First-principles data

At the DFT-PBE level, InCuNiSn (space group Pmm2, #25) shows a density of electronic states g(E) within roughly 0.2 eV on either side of the Fermi level of 0.340 states/eV per atom.